First-principles data

formula  space group  system  theory  remark  result
OH-terminated α-cristobalite SiO2(101) with 4.9 single Si-OH groups per nm²  -  band of the bend of OH bonded to Si (mixed with the motion of the slab's own bonds; Si-O stretch of OH bonded to Si; the lower in wavenumber of 2 such; 2 modes per cell) at the reacting site after the step O-H* + HfCl4 → O-HfCl3* + HCl, 1.6 nm² cell  rev-vdW-DF2  such values missed their lab check in r2SCAN+rVV10; the product may have lower forms; less sure, as it couples to atoms that were held  intensity-weighted band centre (harmonic) 847 cm-1
aqueous cleavage of the Si-N bond of Si(OPO(OH)2)(OH)2-NHSiH3 (a cluster model of nitride in phosphoric acid) by H2F3⁻  -  3 further explicit waters, etchant at 1 mol/L, associative path  r2SCAN-D4/SMD//B3LYP-D4  this method missed its lab check  complexation free energy at 25 °C (reactant complex minus separated reactants) -34.2 kJ mol⁻¹; ΔG‡(TS1) vs. separated reactants (Si–F formation + H transfer, 25 °C) -11.6 kJ mol⁻¹; Gibbs free energy of the intermediate (adduct) relative to the separated reactants at 25 °C -59.9 kJ mol⁻¹; G(TS2) − G(separated reactants) for the Si–N bond-breaking step at 25 °C -58.3 kJ mol⁻¹; Gibbs energy ΔG of the post-reactive complex relative to the reactants at infinite separation (25 °C) -104.0 kJ mol⁻¹
gas-phase reaction Hf(CH3O)(MeCp)2(CH3) + cyclo[CH2SiH2CH2SiH2] → Hf(CH2SiH2CH2SiH2(cyclo[CHCHCHCHC(CH3)]))(CH3O)(MeCp)(CH3)  -  second reactant: a molecular model of a carbosilane ring of two Si; surface modeled: a low-k organosilicate  ωB97X-D3(BJ)  -  ΔSr(T = 298 K, P = 1 bar) -150.3 J/(mol K); zero-point energy correction to the reaction enthalpy -1.3 kJ mol⁻¹
amorphous oxide of In and Ga in the atomic ratio 2:1  -  H atom (neighbours In at 1.89 Å (which has 5 O), In at 2.02 Å (5 O), In at 2.18 Å (5 O); nearest O at 2.53 and 2.58 Å) at an O vacancy holding one H (charge +1; as H on metal; the missing O was bonded to 3 In and 1 Ga; nearest metals In at 2.2 Å, In at 2.2 Å, In at 2.2 Å, Ga at 2.3 Å and Ga at 4.0 Å)  LAK on r2SCAN geometries  such values missed their lab check, which had only other elements; a learned potential made the glass; the sign means little, as η is near 1  ²H quadrupole coupling constant C_Q -0.037 MHz; asymmetry parameter η of the electric field gradient tensor 0.89
tetragonal Ru-Al compound Ru2Al3  I4/mmm, #139  substitutional antimony on the aluminum site (SbAl), the lowest of the inequivalent sites, rich limits set by the pure elements or spontaneous vacancies, ignoring other compounds  r2SCAN  not checked against measurements  heat of solution of bulk antimony at the Ru-rich limit 0.01 eV; heat of solution of bulk antimony at the Al-rich limit 1.29 eV
Pt  Fm-3m  in shear on (110) along [1-10], other stresses relaxed  PBEsol  sensitive to the electronic smearing; past the first instability in r2SCAN  shear component of the Cauchy stress at an imposed shear strain of 24.5% 4.47 GPa
non-crystalline Hf2Si2O5N2  -  reaction Si-N + H2 → Si-H + H-N of one molecule with one Si-N bond, at one 1.78 Å bond picked for a low product, with the attacked Si bonded to 3 O and 1 N, and the leaving N to 3 Si at angles of 116° and 120° to the bond, in the product  r2SCAN+rVV10  a learned potential made the glass  Bader atomic charge Q of the attacked silicon centre 3.11 e; q_Bader(leaving N) -2.03 e; q_Bader(attacking H of the molecule) -0.66 e; net atomic charge of the transferred H from Bader analysis 0.50 e
HfO2  Pca21  In on Hf's site, charge 0, spin 1/2, about C1 symmetry, nucleus: Hf with 7 O at 2.09 to 2.24 Å, 3.54 Å from the atom with the most spin  HSE06  a lower, rearranged state exists; the electron may be partly the host's own; the isotropic part lacks core polarization  ¹⁷⁷Hf HFC principal value Aii (lowest in magnitude) -11.4 MHz; ¹⁷⁷Hf principal hyperfine coupling constant (middle by magnitude) -11.8 MHz; hafnium-177 hyperfine interaction tensor eigenvalue farthest from zero -12.7 MHz